1. orthorhombic caesium sulphate, F substitutional on O (FO), site 4c at 0.44 0.25 0.59, in the growth that favours it most: r2SCAN with HSE06 band edges defect formation enthalpy with the Fermi energy at midgap 0.98 eV
2. bismuth oxyselenide (space group I4/mmm), Se vacancy (VSe), in the growth that favours it most: r2SCAN with HSE06 band edges (remark: further charges may be stable) defect formation enthalpy with the Fermi energy at midgap -0.27 eV